Calculated properties

compound & space group & system & method & remark & result \\
\hline
non-crystalline GeS$_2$ & - & reaction Ge-S + H2S → Ge-SH + H-S of one molecule with one Ge-S bond, local geometry of one site selected for a low transition state: Ge–S 2.14 Å, Ge–S–Ge 100°, 3 S nearest neighbours at the attacked Ge, 2 Ge at the leaving S & r²SCAN on r²SCAN+rVV10 geometries & barely checked against measurements; a learned potential made the glass; probably about 0.2 eV too low, to judge by coupled cluster on molecules; the attacked bond doesn't fully break & energy of the transition state with respect to the separated reactants (free molecule and glass) 0.07 eV; energy barrier relative to the most stable pre-reaction complex at the bond 0.88 eV \\
HF attack on the Si-O bond of the SiF$_3$-OAl(OH)$_3$⁻ cluster, a model of Al silicate, in water & - & with 3 extra explicit water molecules and 1 M etchant, via an associative route & PBE0-D3(BJ)/SMD//B3LYP-D4 & this method missed its lab check; the metal has fewer neighbors than in many solids, so may react far more easily than its film; the metal may hold too few waters; forms with a further bridge, which can be much lower, were left out & Gibbs free energy barrier at 25 °C (largest rise from the reactants or any preceding minimum) 33.8 kJ/mol; log10(k$_{Eyring}$/s⁻¹) per bond at 25 °C with 1 mol/L etchant 6.9 \\
chd* → cyclo[CH$_2$CHCHCHCHCH]* + H* on the (0001) facet of Ru precovered with 5.9 CH$_3$ per square nanometre & - & 1.02 nm² cell, chd: 1,3-cyclohexadiene & r²SCAN+rVV10//rev-vdW-DF2 & the same calculation in rev-vdW-DF2 missed its lab check on clean surfaces' barriers; any barrier to entering the layer is left out & transition-state energy relative to the gas-phase reactant -1.24 eV \\
molybdenum(IV) sulfide (MoS$_2$) & - & knocked-on sulfur atom, 2H phase, CN = 3 (Mo), 150-atom supercell, T = 0 K, r2SCAN+rVV10 lattice parameters, v₀ ∥ [0.8 -1 0.2 -0.14], 60° from a bond axis, miss distance 1.4 Å to the S atom 2.8 Å ahead, single MD trajectory, 13.1 eV PKA & PBEsol on r²SCAN geometries & not checked against measurements & total formation energy of the relaxed residual defects 5.55 eV \\
O interstitial in amorphous InGaZnO$_4$ & - & at a site where it rests at charge 0 as a peroxide ion, with O bonded to In at 2.22 Å, and O bonded to Ga at 1.92 Å, Ga at 2.08 Å, In at 2.39 Å & DD-PBE0 & a learned potential made the glass; not checked against measurements, and a related check on crystals missed; a single hole may be bound too weakly; one site in one model; a lower form exists; includes a lasting rearrangement of the glass & (−/2−) CTL below the CBM 1.74 eV; (−/2−) CTL above the VBM 1.86 eV \\
indium gallium oxide (amorphous, 2 In per 1 Ga) & - & O atom (bonded to 3 In and 1 Ga; 3.32 Å from the defect) at an O vacancy holding two H (charge +2; as one H on metal and a hydroxyl; the missing O was bonded to 2 In and 2 Ga; nearest metals Ga at 1.9 Å, In at 2.2 Å, In at 2.3 Å, Ga at 3.3 Å and Ga at 3.5 Å) & HSE06 on r²SCAN geometries & such values missed their lab check; a learned potential made the glass; the sign means little, as η is near 1 & NQCC C_Q for ¹⁷O 1.98 MHz \\
α-cristobalite SiO$_2$(101) with a single-silanol surface concentration of 4.9 × 10¹⁴ cm⁻² & - & reaction B-O-H* + Ti(OMe)4 → B-O-Ti(OMe)3* + MeOH (next cycle's ligand exchange; following O-H* + BCl3 → O-BCl2* + HCl and then O-BCl2* + H2O → O-BCl(OH)* + HCl and then O-BCl(OH)* + H2O → O-B(OH)2* + HCl; the grafted B is bonded to one O of the surface), simulation box cross-sectional area: 1.63 nm2 & HSE06-D3(BJ)//r²SCAN+rVV10 with a ωB97M-V cluster correction & r2SCAN+rVV10 missed its lab check on barriers & intrinsic activation energy (adsorbed state to transition state) 0.62 eV; energy of the activated complex with the isolated reactants taken as zero -0.68 eV; reverse energy barrier from the product state before desorption 0.54 eV; overall energy barrier including desorption (largest rise from any state to a subsequent one) 0.76 eV \\
reaction CH$_3$CH$_2$I* → C$_2$H$_5$* + I* on Ir(111) precovered with 1.9 hfac per nm² & - & 1.61 nm² cell, hfac: hexafluoroacetylacetonate & r²SCAN+rVV10//rev-vdW-DF2 & the same calculation in rev-vdW-DF2 missed its lab check on clean surfaces' barriers; further bonds break past the saddle & E$_{TS}$ − E$_{IS}$, with the adsorbed reactant as initial state 0.37 eV; E$_{TS}$ − E(separately adsorbed products) 1.58 eV \\
reaction Ru(Me-amd)2(CO)2(g) + Al(C2H5)3(g) → RuAl(s) + 5 C2H4(g) + 4 HCN(g) + 2 CO(g) + 9/2 H2(g) & - & Me-amd: N,N'-dimethylacetamidinate & CCSD(T) with measured sublimation enthalpies and rev-vdW-DF2's formation energy of the solid & - & ΔH$_{rxn}$(298 K) 7.95 eV \\
monoclinic zirconium oxide & P2$_1$/c, No. 14 & Ta$_\text{Zr}$-La$_\text{Zr}$ pair, charge -1, spin 1/2, about C1 symmetry, nucleus: Zr with 7 O at 2.02 to 2.29 Å, 3.96 Å from the atom with the most spin & PBEsol on HSE06 geometries & - & integrated spin magnetization in the atom's Voronoi volume 0.042 electrons \\
a single Sb adatom on bare Si(100), with buckled dimers (p(2×2)) & - & - & transition-state theory on HSE06//r²SCAN+rVV10 with r²SCAN+rVV10's prefactor & the same calculation in r2SCAN+rVV10 missed its lab check on barriers; the adatom is metastable, as it's lower once it enters or rearranges the surface & adatom hop rate per path along the easy diffusion direction at 25 °C 130 s⁻¹; adatom hop rate per path along the easy diffusion direction at 100 °C 14000 s⁻¹; adatom hop rate per path along the easy diffusion direction at 250 °C 3e+06 s⁻¹; adatom hop rate per path along the easy diffusion direction at 400 °C 5.8e+07 s⁻¹ \\
the reaction MoCp2Cl2* + O* → MoCpCl2* + cyclo[CH(O)CHCHCHCH]* on Mo(110) precovered with 9.1 O per nm² & - & 1.75 nm² cell & RPBE//rev-vdW-DF2 & the barrier may be far too high, as the path may not begin at the reactant's lowest pose; only an estimate, as no saddle converged & E$_a$ relative to separately adsorbed reactants 1.84 eV \\
clean Co(0001) & - & C atom (bonded to 3 H and C; one of 3 alike) of intact adsorbed tBuCOOH, coverage = 1.19/nm2 & r²SCAN ΔSCF on r²SCAN+rVV10 geometries & not checked against measurements & initial-state part of the C 1s shift (relative to C bonded to 3 H and C in gaseous tBuCOOH, a mean over 3 such atoms, after adding the adsorbate-free surface's work function) 1.39 eV \\
bare Ni(111) & - & ordered monolayer of the thiol C11H22S (R-SH → RS* + ½ H2, R = undec-10-enyl) & BEEF-vdW on rev-vdW-DF2 geometries & this kind of calculation missed its lab check & most favourable monolayer density in terms of energy per molecule (of 3.85, 4.81 and 5.5) 5.50 molecules/nm² \\
Ta(NtBu)(NEt2)3 adsorbed on bare GaAs(110) & - & not dissociated, surface concentration 0.55E14 cm-2 & HSE06-D3//r²SCAN+rVV10 & the same calculation in r2SCAN+rVV10 missed its lab check & binding energy to the surface (negative if bound) -1.78 eV \\
Si3N4 on the polar faces of GaN & - & N atom (bonded to 4 Si at 1.85 to 2.07 Å; 3.2 Å from the defect's centre; 5.5 Å into the amorphous Si3N4 from the interface at the N face (000-1) of GaN) at an N vacancy (charge +3; 3.7 Å into the amorphous Si3N4 from the interface at the Ga face (0001) of GaN) in a stack & r²SCAN ΔSCF on HSE06 geometries & atoms' shifts narrowly missed their lab check; one small model of the interface; includes a wider rearrangement of the stack; a bond of the stack has broken; a lower structure may be missing; includes this model's interface dipole & ΔE$_B$(N 1s) with respect to the mean E$_B$ inside the GaN without the defect 2.33 eV \\